HSE06-D3(BJ)//r2SCAN+rVV10 run on bulk SnF4 (space group I4/mmm), etch reaction SnF4(s) + Hhfac(g) → SnF3(hfac)(g) + HF(g) (remark: only r2SCAN+rVV10 has a lab check's verdict) finished: overall reaction energy, normalised to the number of atoms removed = 1.58 eV
r²SCAN run on bixbyite diindium trioxide, La_{In}, In site with C2 symmetry, neutral charge state finished: lanthanum–oxygen distance for the 2 closest oxygen neighbors = 2.29 Å, La–O bond-stretching force constant (2 nearest O neighbours) = 6.3 eV/Å², La–O distance (3rd to 4th nearest O atoms) = 2.37 Å, radial force constant per pair for the 3rd to 4th shortest La–O distances = 4.8 eV/Å², La–O distance (5th to 6th nearest O atoms) = 2.43 Å, La–O stretching force constant for the 5th to 6th nearest O atoms = 3.6 eV/Å²
rev-vdW-DF2 with HSE06 band edges run on hexagonal cadmium(II) selenide, Ti_{Cd}, μ_i = μ_i(pure element) for every species (remark: not checked against measurements) finished: formation energy with the Fermi level at midgap = -0.93 eV, most stable charge state with the Fermi level at midgap = 2 e
transition-state theory on r2SCAN+rVV10 run on bare Mo(110), reaction Mo(NtBu)2(NMe2)2 → Mo(NtBu)2(NMe2)* + NMe2* (Mo(NtBu)2(NMe2)2 = bis(tert-butylimido)bis(dimethylamido)molybdenum) at a full inhibitor layer of acetic acid (bound by AcOH → C2H3O* + O* + ½ H2; 3.9 per nm²), 1.54 nm² cell, gas at 10 Pa (remark: not checked against measurements; from a constrained structure, not a true saddle; with estimated vibrations) finished: log10 of the prefactor of the reaction from the adsorbed state in s⁻¹ at 250 °C = 8.5, log10 of the forward rate constant from the adsorbed state (s⁻¹) at 250 °C = -9.3
rev-vdW-DF2//r2SCAN+rVV10 run on SiOCH, modeled as methylated amorphous SiO2 with 2.8 Si-CH3 and 1.4 OH per nm², reaction O-H* + Ru(PhEt)(Et-chd) → O-Ru(PhEt)(Et-chd·H)* (Ru(PhEt)(Et-chd) = (1-ethyl-1,4-cyclohexadiene)(ethylbenzene)ruthenium) at a full inhibitor layer of acetic acid (bound by AcOH + OH* → C2H3O2* + H2O; 0.7 per nm²), 1.45 nm² supercell (remark: not checked against measurements; crowded by its periodic images; one patch of a glass that a learned potential made; the slab may have a lower form) finished: surface reaction barrier starting from the adsorbed state = 1.90 eV
transition-state theory on r2SCAN+rVV10 run on a single Ru adatom on W(110) with Zn in a quarter of its top layer (remark: not checked against measurements; the added element's arrangement is assumed) finished: hopping rate per path in the easiest direction at 25 °C = 1.1e-13 s⁻¹, hopping rate per path in the easiest direction at 100 °C = 1.4e-08 s⁻¹, hopping rate per path in the easiest direction at 250 °C = 0.0085 s⁻¹, hopping rate per path in the easiest direction at 400 °C = 14 s⁻¹
CCSD(T)//ωB97X-D3(BJ) run on the gas-phase ion-pair formation e⁻ + GaMe(OMe)2 → Ga(OMe)2⁺ + CH3⁻ + e⁻ (remark: not checked against measurements) finished: thermodynamic energy threshold E_thr at 0 K = 10.62 eV
LDA run on perovskite cell of 8 CaTiO3 units with 7 of its titanium atoms replaced by hafnium, one quasirandom cell at its zero-stress lattice parameters, P-1 space group, pseudocubic axes ordered a ≤ b ≤ c (remark: the same calculation in PBEsol on the r2SCAN+rVV10 structure missed its lab check) finished: ion-clamped dielectric constant in the a direction = 4.61, high-frequency dielectric constant along b = 4.68, cc component of the high-frequency dielectric tensor ε_∞ = 4.70